compound; space group; functional; electric field gradient Vzz at Li [×10²¹ V/m²]; asymmetry parameter η of the Li EFG tensor; absolute value of the nuclear quadrupole coupling constant of lithium [MHz]; highest pure quadrupole resonance frequency of lithium [MHz]; electric field gradient Vzz at Hf [×10²¹ V/m²]; asymmetry parameter η of the Hf EFG tensor
K3LiHf2Te6; C2/m; r²SCAN+rVV10; -0.012; 0.40; 0.012; 0.006; -1.41; 0.20